DFT results

a (100)-oriented BaPd2Al surface in Pmmn, orthorhombic (8.6 Å thick layer) was studied in r²SCAN, where its electron work function equals 3.01 eV.
Within PBEsol+SOC, a (001)-oriented CoPd2 surface in Immm, orthorhombic (8.1 Å thick layer) is found to have an electron work function of 4.73 eV.
Within LDA, the (110) surface of TiAuAl in F-43m (6.4 Å film) is found to have an electron work function of 4.04 eV.
Within HSE06, a substitutional iodine impurity at the tellurium site (I_Te) (next to 3 Cu and 2 Ti) in a sheet of Cu2TiTe3 (with 16.7% iodine) (remark: doubtful) is found to have an electron work function of 3.96 eV.
A neutral magnesium-on-bismuth antisite defect (Mg_Bi) in a sheet of MgZnBi (24-atom host supercell) was studied in TASK (remark: doubtful), where its electron work function equals 3.62 eV.
Within r²SCAN, a (110)-oriented ordered Sr2.5Ca0.5Zn2 surface in P4/mmm, tetragonal (10.9 Å thick layer) is found to have an electron work function of 2.72 eV.
A substitutional silicon impurity at the gallium site (Si_Ga) in a sheet of Mn2Ga2Se5 (with 12.5% silicon) was studied in HSEsol (remark: not the ground state; doubtful: this k-mesh is coarse for a metal), where its electron work function equals 3.75 eV.
Within HSE06, a (101)-oriented Ti4Mo surface in I4/m, tetragonal (8.7 Å thick layer) is found to have an electron work function of 3.67 eV.
Within BEEF-vdW, a (110)-oriented Ta2Ru3Al surface in P4/mmm, tetragonal (8.8 Å thick layer) is found to have an electron work function of 4.77 eV.
a (100)-oriented CoPt2 surface in I4/mmm, tetragonal (4.0 Å thick layer) was studied in r²SCAN, where its electron work function equals 4.70 eV.
a (100)-oriented LaRhSn2 surface in Cmcm, orthorhombic (6.8 Å thick layer) was studied in HSE12s, where its electron work function equals 3.70 eV.
A slab model of the (100) surface of ZrCoPt2 (film thickness ca. 8 Å, Miller indices {110} in the underlying tetragonal lattice, Ni substitution at the outermost Co positions) was studied in PBEsol, where its electron work function equals 4.40 eV.
Within MGGAC, a (110) film of Ca4Al2N (about 8 Å thick (on the ordered crystal's own axes)) is found to have an electron work function of 2.77 eV.
a (110)-oriented inverse Heusler Fe2CoAl surface (6.0 Å thick layer) was studied in r²SCAN, where its electron work function equals 4.76 eV.
Within r2SCAN+SOC, a (100)-oriented CaScPt2Al surface in I-4m2, tetragonal (10.4 Å thick layer) is found to have an electron work function of 3.46 eV.
Within HSE06, a neutral chlorine vacancy defect (Vac_Cl) in a sheet of RuTlOCl4 (28-atom host supercell) (remark: doubtful) is found to have an electron work function of 7.08 eV.
The (100) surface of Ag3Cu4 in I4/mmm (5.7 Å film) was studied in PBEsol (remark: doubtful: the cells may differ in a second way, such as a distortion that only some of them made, so their differences needn't come from the stated change), where its electron work function equals 4.42 eV.
The (100) surface of Sc2AgGa2 in P4/mbm (10.1 Å film) was studied in optB88-vdW, where its electron work function equals 3.43 eV.
A slab model of the (100) surface of La3Pd (about 7 Å thick, with yttrium in place of the outermost lanthanum) was studied in HSE12s, where its electron work function equals 2.99 eV.
Within vdW-DF3-opt2, a (100)-oriented NbCu2 surface in I4/mmm, tetragonal (6.8 Å thick layer) is found to have an electron work function of 4.60 eV.
Within TM, the (10-10) surface of Ca3Mg3In2 in P-62m (13.9 Å film) is found to have an electron work function of 3.22 eV.
a (11-20)-oriented Pd3AuSn6 surface in R-3m, rhombohedral (8.8 Å thick layer) was studied in r²SCAN, where its electron work function equals 4.52 eV.
Within HSE06, a (10-10)-oriented D019 Fe3Ge surface in P63/mmc, hexagonal (13.1 Å thick layer) (remark: doubtful) is found to have an electron work function of 4.59 eV.
a (001)-oriented ScZrCoSi2 surface in C2/m, monoclinic (8.2 Å thick layer) was studied in r²SCAN, where its electron work function equals 3.40 eV.
a (10-10)-oriented Ti3TaNb2Ru6 surface in P-3m1, trigonal (11.4 Å thick layer) was studied in r2SCAN+SOC, where its electron work function equals 3.84 eV.
Within HISS, a (100)-oriented WRh3 surface in Pmmn, orthorhombic (4.3 Å thick layer) is found to have an electron work function of 5.02 eV.
Within PBEsol, a (100)-oriented Sc2HfGe2 surface in P4/mbm, tetragonal (14.2 Å thick layer) is found to have an electron work function of 3.60 eV.
a (10-10)-oriented Ca3PtAl3Sn2 surface in P-62m, hexagonal (18.8 Å thick layer) was studied in r²SCAN, where its electron work function equals 3.33 eV.
Within r2SCAN+SOC, a (111)-oriented Sc2Ir6B surface in Fm-3m, cubic (4.6 Å thick layer) is found to have an electron work function of 4.83 eV.
A slab model of the (100) surface of CuNiO2 (thickness: approx. 7 Å, indexing: ordered cell, substitution: Ag for outermost Cu) was studied in r²SCAN (remark: doubtful), where its electron work function equals 6.07 eV.
Within HSE12s, a (001)-oriented Ni8SnAs2 surface in P-1, triclinic (12.0 Å thick layer) is found to have an electron work function of 4.97 eV.
Within HISS, a (100)-oriented Pt5Al surface in C2/m, monoclinic (22.9 Å thick layer) is found to have an electron work function of 5.46 eV.